Computed values

Ba3SrCa2S6 in C2/m, #12 | r2SCAN and r2SCAN+rVV10 | highest polar LO phonon frequency: 299 1/cm
half-Heusler ScAuSn in F-43m, #216, evaluated at temperature T = 300 K | r2SCAN | 50% thermal conductivity accumulation frequency: 43 1/cm | 90% thermal conductivity accumulation frequency: 92 1/cm
Pr2Br5 in P21/m, #11 | r2SCAN+rVV10 | gravimetric heat capacity at constant volume (298 K): 0.249 J/g·K
YPdAl in Pnma, #62 | r2SCAN | temperature coefficient of resistivity at 300 K: 0.36 % per K | ρ(77 K): 6.0 μΩ cm | 300 K resistivity of a 8 nm line along the most conductive of the three axes: 39 μΩ cm | current-weighted electron mean free path at 300 K: 6.3 nm | Drude scattering time τ at 300 K: 12 fs | electron thermal conductivity ke at 300 K (WF law): 21 W/(m K)
Ca3SbN in Pm-3m | r2SCAN | phonon free energy Fph(50 K): 38 meV/atom | phonon free energy Fph(100 K): 35 meV/atom | phonon free energy Fph(200 K): 18 meV/atom | phonon free energy Fph(298 K): -8 meV/atom | phonon free energy Fph(600 K): -131 meV/atom | phonon free energy Fph(1000 K): -353 meV/atom
Ca2VWO6 in P21/c | r2SCAN+U and HSE06 | highest polar LO phonon frequency: 715 1/cm
Mg2VN3 in Cmc21, #36, evaluated at temperature T = 300 K | r2SCAN | median mean free path of heat carriers: 88 nm | median group velocity vg of the heat carriers: 4.5 km s⁻¹ | median relaxation time of heat-carrying phonons: 16 ps
TiTa3N4 in Pm-3m, #221, N 1s XPS peak, reference: TiN, in space group 225 | r2SCAN | electron binding energy with the Fermi level taken as zero: 398.17 eV | XPS binding energy shift: 1.00 eV | initial-state CLS: 1.04 eV | relaxation contribution to the binding energy shift: -0.04 eV
MnRhTeO6 in P-31c, #163, evaluated at temperature T = 600 K | r2SCAN+U | median group speed of heat-carrying modes in the direction of best heat conduction: 2.8 km s⁻¹ | median relaxation time τ of the heat carriers in the direction of maximum thermal conductivity: 3.9 ps
HgTeO3 in P-1, #2, p-type conduction | r2SCAN + SOC | absolute Seebeck coefficient S(T = 300 K) at doping level N = 1e+18 cm⁻³: 617 μV/K | absolute Seebeck coefficient S(T = 300 K) at doping level N = 1e+19 cm⁻³: 419 μV/K | absolute Seebeck coefficient S(T = 300 K) at doping level N = 1e+20 cm⁻³: 222 μV/K | absolute Seebeck coefficient S(T = 300 K) at doping level N = 1e+21 cm⁻³: 62 μV/K
Pd(AsF6)2 in P-1, #2 | r2SCAN+rVV10 | gravimetric heat capacity at constant volume (298 K): 0.598 J/g·K
CaCuF4 in I4/mcm | r2SCAN | heat of formation: -3.06 eV per atom
La2OTe2 in Ibam, #72 | r2SCAN+rVV10 | gravimetric heat capacity at constant volume (298 K): 0.215 J/g·K
Ti2VO3(PO4) in P1, #1 | r2SCAN+U and HSE06 | largest squared electromechanical coupling factor for thickness-shear vibration: 7.1 % | maximum e31,f: 0.99 C/m² | maximum thin-film energy harvesting figure of merit: 8.9 GPa
HgWO4 in C2/c, #15 | r2SCAN | Hg RMS displacement per axis at 298 K: 0.101 angstrom | W RMS displacement per axis at 298 K: 0.079 angstrom | O RMS displacement per axis at 298 K: 0.107 angstrom
MgFeO(PO4) in Cc | r2SCAN+U | Psp: 24.3 μC/cm2 | ferroelectric switching barrier (upper bound): 18.6 meV/atom | upper limit on the depth of the polar energy well: 9.9 meV/atom | ideal polarisation reversal field (upper limit): 40.3 MV/cm | total-energy difference E(nonpolar reference) − E(polar): 9.9 meV/atom